We ran hybrid DFT (HSE06) on Au on Hf's site in monoclinic HfO2 [P21/c] (net spin 1 μB at charge +2 and 0 μB at charge +1) (remark: from an extrapolated curve; such values missed their lab check) and found that its relaxation energy in charge state +2, from the equilibrium geometry of charge state +1 is 0.96 eV and its electron–phonon coupling strength (Huang–Rhys factor) in charge state +2, from the geometry of charge state +1 is 29. We ran DD-r²SCAN on Ge on Si's site next to a vacancy of N in β-Si3N4 [P63/m] (on the N site with 3 Si neighbours at a mean 1.74 Å, net spin 0 μB at charge +1 and 1 μB at charge 0, in a metastable form at charge 0) (remark: such values missed their lab check) and found that its relaxation energy in charge state +1, from the equilibrium geometry of charge state 0 is 0.87 eV, its electron–phonon coupling strength (Huang–Rhys factor) in charge state +1, from the geometry of charge state 0 is 19, its effective phonon energy ħΩ in charge state +1, along the +1/0 configuration coordinate is 37 meV, its relaxation energy in charge state 0, from the equilibrium geometry of charge state +1 is 0.88 eV, its electron–phonon coupling strength (Huang–Rhys factor) in charge state 0, from the geometry of charge state +1 is 19 and its effective phonon energy ħΩ in charge state 0, along the +1/0 configuration coordinate is 38 meV.